formula; case; theory; remark; result
Pt(MeCp)Me3 adsorbed on amorphous Al2O3 with 7.2 F per nm²; non-dissociative adsorption, θ = 0.90 nm⁻²; r2SCAN+rVV10; "not checked against measurements; one small patch, and a learned potential made the glass; the surface is metastable, as it has a lower form"; E_ads (negative for stable adsorption) -1.16 eV
Si(100)-(2×1), with one NH2 and one H on each dimer, and every NH2 on the same side of the row; "Cl atom (bonded to Hf; one of 4 alike) of intact adsorbed HfCl4, coverage 0.85 per nm²"; r2SCAN+rVV10; -; "chlorine–hafnium bond length 2.36 angstrom; height z (z = 0 at the top heavy atom of the adsorbate-free surface) 3.0 angstrom"
a-InGaZnO4; "H atom (neighbours Zn at 1.66 Å (which has 3 O), Ga at 1.71 Å (3 O); nearest O at 2.71 and 2.80 Å) at an O vacancy holding one H (charge -1; as H on metal; the missing O was bonded to 1 Ga and 2 Zn; nearest metals Ga at 1.8 Å, Zn at 2.1 Å, In at 2.5 Å, Zn at 3.0 Å and Zn at 3.4 Å)"; LAK on r2SCAN geometries; "such values missed their lab check, which had only other elements; a learned potential made the glass; metals trap two of the electrons, and in HSE06 such forms are almost never as stable as charge +1; includes a lasting rearrangement of the glass"; "²H quadrupole coupling C_Q (eQV_zz/h) 0.071 MHz; electric-field-gradient (EFG) asymmetry η 0.33"
HCOOH on clean RuO2(110); non-dissociative adsorption, θ = 0.85 nm⁻²; r2SCAN+rVV10; "this method missed its lab check; the slab's magnetism is unchecked; the slab's magnetism is probably much exaggerated; at best metastable, as a reacted form is lower in r2SCAN+rVV10"; E_ads (negative for stable adsorption) -1.49 eV
Co-decorated Σ5 (210)[001] symmetric tilt GB in face-centred cubic Rh; solute in place of Rh, solute density per area 6.19 nm⁻²; PBEsol; -; magnetic moment at the Co solute site 1.64 μB
amorphous In-Ga-Zn oxide (In:Ga:Zn = 2:3:1); "O atom (bonded to 2 In and 1 Ga; 2.56 Å from the defect) at an O vacancy holding two H (charge +2; as one H on metal and a hydroxyl; the missing O was bonded to 1 In and 2 Ga; nearest metals Ga at 2.0 Å, In at 2.0 Å, Ga at 2.5 Å, Zn at 3.5 Å and Ga at 3.5 Å)"; r2SCAN; "such values missed their lab check; a learned potential made the glass"; "¹⁷O quadrupole coupling constant (C_Q) 4.62 MHz; electric-field-gradient (EFG) asymmetry η 0.42"
zinc-blende SiC (3C, F-43m) with 3.12% Al substitution on the C sublattice (1.5×10²¹ dopants/cm³); non-SOC calculation, ordered array of neutral impurities, host at its undoped r2SCAN lattice constants; LAK on r2SCAN geometries; not checked against measurements; "band velocity relative to the undoped band's (corrected for the array's band folding, valence band, at the level that one hole per dopant would reach) 0.93; spectral weight retained by the unfolded valence band at the level one hole per dopant would reach 66 %; share of the band on Al (valence band, at the level that one hole per dopant would reach) 0.7 %; share of the band on the replaced atom before doping (valence band, at the level that one hole per dopant would reach) 2.3 %"
rhombohedral GeTe; Er substitutional on Ge, growth conditions Δμ_Er = 0 eV and Δμ_Ge = 0 eV, measured from the elemental solids or gases; r2SCAN+rVV10 with HSE06 band edges + a hydrogenic model with r2SCAN's band mass; "the guest's 4f shell is frozen; not checked against measurements"; formation energy in the 0 charge state with the Fermi level at the valence band maximum -2.54 eV
H⁺ dissociation from aqueous [Cu(C2O4)(H2O)]⁻ to form [Cu(C2O4)(OH)]²⁻; ligand, in any protonation state: oxalate; ωB97M-V/SMD//B3LYP-D4 with no outer waters and a literature proton hydration energy; "this method missed its lab check; the method's mean absolute error on like measurements is 4.1 log units"; "negative base-10 logarithm of the acid dissociation constant at 25 °C 10.7; ΔG°_rxn(25 °C) 60.9 kJ mol⁻¹"
anatase TiO2 with 2 La for Ti and 1 W for Ti in 8 formula units; lowest arrangement found, stress-free, space group P1, the ideal anatase cell's axes a ≤ b; PBEsol; "not checked against measurements; the anatase cell is probably only metastable; the anatase cell is partly reconstructed"; "lattice parameter a 3.793 angstrom; unit-cell dimension b 3.923 angstrom; length of lattice vector c 10.817 angstrom; V per formula unit 39.50 Å3; largest cell-angle deviation Δθ_max from 90° 10.2 degrees"
reaction Br2* → 2 Br* on Al-terminated γ-TiAl(110); -; optB88-vdW//rev-vdW-DF2; "the same calculation in rev-vdW-DF2 missed its lab check; no saddle, as the path falls straight to the products; a reactant or product has no intact minimum"; energy of the highest point on the proposed path relative to the gas-phase reactant -3.11 eV
sphalerite-type ZnO with Cd occupying 41.7% of the cation sublattice; fully relaxed Zn28Cd20O48 supercell, one special quasi-random structure; HSE06 on r2SCAN+rVV10 geometries; not checked against measurements; "ΔE_VBM with respect to the wurtzite phase (aligned at anion sites) 0.00 eV; CBM relative to wurtzite CBM (aligned at the anions) -0.10 eV"
the gas-phase reaction Sb(CF3)3 → Sb(CF3)2 + CF3; -; a collision-limit estimate on PBE0-D3(BJ); not checked against measurements; "upper limit of log10 k∞ (k∞ in s⁻¹) at 200 °C -3.9; upper limit of log10 k∞ (k∞ in s⁻¹) at 300 °C 0.2; upper limit of log10 k∞ (k∞ in s⁻¹) at 400 °C 3.1"
monoclinic HfO2; H at an interstitial site paired with N at an interstitial site, total magnetization (μB): 0 for q = +2, 1 for q = +1, metastable minimum for q = +1; DD-r2SCAN; one charge is never the lowest (negative U); "mass-weighted lattice relaxation ΔQ between the +2 and +1 charge states 2.69 amu^½ Å; ΔR_max between charge states +2 and +1 0.19 angstrom"
amorphous Si3N4 with 4.3 NH2 and 4.3 NH per nm²; "MoCl5 adsorbed on a full inhibitor layer of acetylacetone (enol) (bound by Hacac + NH2* → C5H7O2* + NH3; 3.4 per nm²), 1.16 nm² cell"; r2SCAN+rVV10; "one patch of a glass that a learned potential made; the slab has a lower form"; "closest Mo···O contact, Mo of the molecule to O of an inhibitor 2.01 angstrom; vertical position of the precursor's Mo atom relative to the topmost non-hydrogen atom of the unperturbed layer, positive above 1.5 angstrom; net Bader charge of the adsorbed molecule -0.25 e"
HBr adsorbed on Mo(110) precovered with 5.3 Br per nm²; 1.12 nm² cell; optB88-vdW//rev-vdW-DF2; the same calculation in rev-vdW-DF2 missed its lab check on clean surfaces; "adsorption energy (negative values indicate binding) -0.34 eV; change in adsorption energy relative to the clean surface (positive = weaker binding) 0.17 eV"